Simulation summary

Q: What does r2SCAN+rVV10 give for a surface Hf atom (bonded to 6 O, and to N of the adsorbate; 1.1 Å below the adsorbate-free surface's top heavy atom) beside intact adsorbed N2H4 on hydroxylated monoclinic HfO2(001), with 7.6 bridging OH per nm² (coverage 0.95 per nm²)?
A: The shortest Hf–O bond length is 1.99 Å, the largest bond length d(Hf–O) is 2.25 Å and the length of the Hf-N bond to the adsorbed species is 2.47 Å.